Calculated properties

formula	space group	system	theory	remark	work function Φ [eV]
Cu5 In1	Cmmm, No. 65	(100) surface, 3.8 Å slab	r2SCAN	-	4.4
Co1 Hf1 Si1	Pnma, No. 62	(001) surface, 10.5 Å slab	LDA	-	3.9
Sb3 Se4	R-3m, No. 166	freestanding sheet, 2-layer stack	optB86b-vdW	-	4.7
Ni4 Sc3 Y1	R-3m, No. 166	(10-10) surface, 3.8 Å slab	r2SCAN	-	2.6
NbPt6Ni2	-	(100) film, about 11 Å thick (on the ordered crystal's own axes), with Ir for the outermost Pt	r2SCAN	-	5.1
In4SbSe3	I4/mmm	(100) surface, 11.8 Å film	PBEsol	-	4.3
Pd3AuSn	-	(001) film, about 9 Å thick (on the ordered crystal's own axes), with Sb for the outermost Sn	HISS	-	5.0
NiAs-type AlP	P63/mmc	(11-20) surface, 10.7 Å film	LDA	doubtful	5.6